| compound | system | theory | remark | result |
|---|---|---|---|---|
| polar orthorhombic (Pca2_1) ZrO2, Sr on 3.12% of cation sites, compensating O vacancies on 1.56% of O sites, uncompensated O vacancies on 3.12% of O sites | stress-free, one quasi-random Zr31SrO61 cell | r²SCAN+rVV10 | not checked against measurements | mean static permittivity (at fixed strain) 26.0; mean optical permittivity 5.41; static permittivity along the long axis a (at fixed strain) 21.9; static permittivity along b (at fixed strain) 26.5; static permittivity along the polar axis c (at fixed strain) 29.7 |
| HfO2:Y,V (3.12 and 3.12 cat%, respectively) in the monoclinic P21/c phase | stress-free, one quasi-random Hf30YVO64 cell | PBEsol | - | mean static permittivity (at fixed strain) 19.9; lowest principal static permittivity (at fixed strain) 15.7; middle principal static permittivity (at fixed strain) 20.9; highest principal static permittivity (at fixed strain) 23.0 |
| SrZrO3 (perovskite) with vacancy concentrations of 1/8 V_Sr and 1/8 V_O per formula unit | lowest arrangement found, stress-free, space group Pm, pseudocubic axes a ≤ b ≤ c, single domain at 0 K and fixed strain | r²SCAN+rVV10 with PBEsol's Born charges and ε∞ | this method missed its lab check | mean static permittivity 29.2; static permittivity along a 29.0; static permittivity along b 28.2; static permittivity along c 30.5 |
| polar orthorhombic (Pca21) HfO2 with Mg on 3.12% of the cation sites, compensating vacancies on 1.56% of the O sites and uncompensated vacancies on 1.56% of the O sites | stress-free, one quasi-random Hf31MgO62 cell | PBEsol | not checked against measurements | mean static permittivity (at fixed strain) 22.2; mean optical permittivity 5.24; static permittivity along the long axis a (at fixed strain) 19.6; static permittivity along b (at fixed strain) 24.1; static permittivity along the polar axis c (at fixed strain) 22.9 |